crystal & symmetry & theory & formation energy [eV/atom] \\
\hline
lutetium uranium oxide (Lu2UO5) & Cm & DFT-r2SCAN & -3.69 \\
iron chromium vanadium oxide (FeCrVO7) & Pm & DFT-PBE & -1.79 \\